CsCl-type BaS by r²SCAN+rVV10 → bulk modulus 52 GPa; vs expt.: bulk modulus 21.4 GPa (8-coordinate, high-pressure phase)
Al12Pt7Y2 (P-6, #174) by RPBE → energy of adsorption of CH3 (GGA-RPBE) 0.21 eV
SeTe (P1, #1), arsenic in an interstitial position (As(i)) by the study of a defect (r²SCAN+rVV10, against HSE06's band edges) → E_form (mid-gap Fermi level, growth conditions favoring the defect) 1.66 eV, ΔEf of the interstitial (EF at mid-gap, μ of the pure element) 1.33 eV
Co2Si (Pnma, #62), (2 1 0) surface plane, slab: large by r2SCAN meta-GGA → Ead of O using r²SCAN -0.758 eV
Al4Gd4O11 (Pm, #6), (0 1 0) surface plane by the study of adsorption in HSE06+D4 (starting from r²SCAN's structures) → adsorption energy E_ads of CO calculated using HSE06 with the D4 dispersion correction -1.95 eV
Pt3Si (Pnma, #62), (0 1 0) surface plane, slab: large by r2SCAN meta-GGA → CO adsorption energy (r2SCAN) -1.877 eV
CrCsK2O4 (I-42m, #121) by r²SCAN+U → bulk modulus 37 GPa
GaLa3Se2 (Immm, #71) by r²SCAN+rVV10 → density ρ 6.11 g cm⁻³, E_compound − E_competing phases 33 meV/atom, cohesive energy Ec 5.26 eV atom⁻¹, total density of states (TDOS) at EF 0.31 per eV per atom
CuO12V5 (C2, #5) by r2SCAN meta-GGA → density ρ 3.58 g cm⁻³, E_compound − E_competing phases 19 meV/atom, cohesive energy Ec 5.77 eV atom⁻¹
Y2Cu3Ga5 (Ibam), (021) surface by r2SCAN meta-GGA → workfunction 4.18 eV
GdO4V2 (Pnma, #62) by HSE06 hybrid DFT → computed lowest direct bandgap 0.80 eV
Ca3InP3 (Pnma) by r2SCAN meta-GGA → density ρ 3.22 g cm⁻³, E_compound − E_competing phases -15 meV/atom, cohesive energy Ec 3.85 eV atom⁻¹; vs expt.: density 3.25 g/cm³ (orthorhombic, X-ray density)